Within r2SCAN with HSE06 band edges, interstitial O in delafossite AgRhO2 in R-3m (in the growth that favours it most) is found to have a formation energy with Fermi level in mid gap of 2.96 eV.
dibarium nitride in R-3m was studied in r2SCAN+rVV10, where its layer strain when freed equals -1.2 %, its layer spacing in the crystal equals 7.59 Å and its shortest contact between layers equals 5.15 Å.
Within r2SCAN+rVV10, a (111)-oriented ordered Ba0.75Sr0.25S surface in P4/mmm (outermost layer half a plane of BaS, subsurface BaS and SrS, from the bulk band edges) is found to have an electron affinity of 2.10 eV.
Substitutional P on the S site in zinc-blende beryllium sulphide in F-43m was studied in r2SCAN with HSE06 band edges, where its transition level above valence band (0/-1) equals 1.71 eV and its transition level below conduction band (0/-1) equals 2.38 eV.
Fe on Sn's site in Sn2TeSe6 in C2/m was studied in r2SCAN+rVV10 with HSE06 band edges (remark: further charges may be stable), where its zero phonon line (hole capture at charge -1) equals 0.30 eV and its relaxation energy (hole capture at charge -1) equals 0.15 eV.
Mg on Al's site next to a vacancy of Al in wurtzite AlN in P63mc was studied in r²SCAN (remark: Mg_Al–v_Al(-4) may not be converged; Mg_Al–v_Al can rearrange into a lower defect), where its lowest energy found relative to the nearest pair (charge -4, 4.37 Å apart) equals -0.35 eV.
Within HSE06, a complex of substitutional B on the Si site and antisite N on the O sublattice in disilicon dinitride oxide in Cmc21 is found to have a binding energy (positive if they attract) (B_Si(+1) + N_O(+1) → B_Si–N_O(+2)) of 1.85 eV, a binding energy (positive if they attract) (B_Si(0) + N_O(+1) → B_Si–N_O(+1)) of 1.69 eV, a binding energy (positive if they attract) (B_Si(0) + N_O(0) → B_Si–N_O(0)) of 1.11 eV, a binding energy (positive if they attract) (B_Si(-1) + N_O(0) → B_Si–N_O(-1)) of 0.34 eV and a binding energy (positive if they attract) (B_Si(-1) + N_O(-1) → B_Si–N_O(-2)) of -1.28 eV.
Within HSE06, a (110)-oriented Ag1 Cd2 Ga1 Se4 surface in I-42m (outermost layer Se, subsurface 2 Cd, from the bulk band edges) is found to have an electron affinity of 4.72 eV.
Within r²SCAN, a (10-11)-oriented In2 La1 Pd4 Sr1 surface in P-6m2 (outermost layer In, subsurface La) is found to have a work function of 3.20 eV.
a (10-10)-oriented Ca6 Ge1 Sn2 surface in P-62m (outermost layer half a plane of Ca2Ge, subsurface Ca) was studied in r²SCAN, where its surface energy equals 0.82 J/m².
Within r2SCAN with HSE06 band edges, Be on Mg's site in MgBeS2 in I-42d (in the growth that favours it most) is found to have a formation energy with Fermi level at valence band top (charge +2) of 0.06 eV, a formation energy with Fermi level at valence band top (charge +1) of 0.07 eV, a formation energy with Fermi level at valence band top (charge 0) of 0.30 eV and a formation energy with Fermi level at valence band top (charge -2) of 9.30 eV.
Within r²SCAN, a (10-10)-oriented yttrium dioxymonocyanamide surface in P-3m1 (outermost layer half a plane of CN2, subsurface YO) is found to have a surface energy of 1.17 J/m².
A complex of substitutional Nb on the Zr site and a Zr-site vacancy in monoclinic zirconium oxide was studied in HSE06, where its net spin moment (charge -3) equals 0 μB and its net spin moment (charge -4) equals 1 μB.
Substitutional La on the Ba site in ordered Ba0.5Sr0.5O in R-3m was studied in r2SCAN with HSE06 band edges, where its transition level above valence band (+1/0) equals 3.99 eV and its transition level below conduction band (+1/0) equals 0.01 eV.
A Pd-site vacancy in Ba1 Pd2 S4 in P21/m (Wyckoff position 2e at (0.52, 0.25, 0.01)) was studied in r2SCAN with HSE06 band edges (remark: further charges may be stable), where its unpaired electrons (charge +2) equals 0.00, its unpaired electrons (charge +1) equals 1, its unpaired electrons (charge -1) equals 1 and its unpaired electrons (charge -2) equals 0.00.
Within HSE06, substitutional Mg on the In site in ordered AgIn0.5Ga0.5Se2 in I-4 is found to have a transition level above valence band (0/-1) of 0.05 eV and a transition level below conduction band (0/-1) of 1.13 eV.